Calculated properties

| crystal | symmetry | case | functional | largest lasting moment of a d shell in the paramagnet [μB] | largest instantaneous moment of a d shell [μB] |
|---|---|---|---|---|---|
| FeCo3Ga2 | P4/mmm | (101) surface, 8.1 Å film | PBEsol+DMFT | 2.633 | 2.824 |